Calculated properties

Crystal & Case & Functional & Remark & Result \\
\hline
lattice diffusion of Hf in Ru & - & DFT-PBEsol & the same calculation in r2SCAN missed its lab check & relative energy of substitutional Hf, referenced to the most stable Hf state there 0.00 eV; energy of the Hf_Ru–V_Ru pair relative to the most stable Hf state there 2.69 eV \\
Hf hopping along the Rh/TiN coincidence interface (Rh(111) ∥ TiN(111), Ti-terminated) & surface cell ratio 16:13, misorientation 13.9°, ε1 = -0.4% and ε2 = -0.4% in TiN & RPBE & the same calculation in r2SCAN missed its lab check; an idealized interface & relative energy of substitutional Hf, referenced to the most stable Hf state there 0.00 eV \\